First-principles data

## hexagonal La2O3 [P-3m1], carbon at the lanthanum position (C_La), charge +3, spin 1, about C1 symmetry, nucleus: La with 7 O at 2.35 to 2.77 Å, 2.77 Å from the atom with the most spin
HSE06 results
remark: a lower, rearranged state exists; not fully relaxed; the isotropic part lacks core polarization
eigenvalue of the ¹³⁹La hyperfine interaction tensor with the smallest absolute value: -8.77 MHz
intermediate-magnitude principal value of the ¹³⁹La hyperfine tensor: -10.6 MHz
lanthanum-139 principal hyperfine constant A_zz (largest in magnitude): -11.7 MHz